1. chalcopyrite-type LiPN2: LDA (remark: doubtful: it includes the strain energy of another functional's geometry) formation energy from the elements -1.18 eV/atom
2. InGa2N3 in #8: PET-OMAD-S (machine-learned potential) formation energy from the elements -0.38 eV/atom
3. InGaNAs in #156: PET-MAD-S 1.6 (machine-learned potential) formation energy from the elements 0.10 eV/atom
4. In3Ga3Sb5P in P31m: PBEsol formation energy from the elements -0.10 eV/atom
5. Fe2PdCo3Ni3 in P31m: LDA (remark: doubtful: it includes the strain energy of another functional's geometry) formation energy from the elements 0.07 eV/atom
6. Zr3GeO8 in #121: MACE-MPA-0 (machine-learned potential) formation energy from the elements -3.10 eV/atom
7. Ca2MgPdZn in Imm2: PBEsol formation energy from the elements -0.41 eV/atom
8. SrGeTeS6 in #149: SevenNet-0 (machine-learned potential) formation energy from the elements -0.40 eV/atom
9. Ta5NbC6 in #12: SevenNet-0 (machine-learned potential) formation energy from the elements -0.62 eV/atom
10. Ti3Zr2N5 in #12: optB86b-vdW (remark: doubtful: it includes the strain energy of another functional's geometry) formation energy from the elements -1.92 eV/atom
11. SnPtS4 in #12, atomically thin sheet, number of layers: 1: r2SCAN (remark: doubtful: it includes the strain energy of another functional's geometry) formation energy from the elements -0.50 eV/atom
12. tin monocarbide (SnC) in #186: PBEsol formation energy from the elements 0.74 eV/atom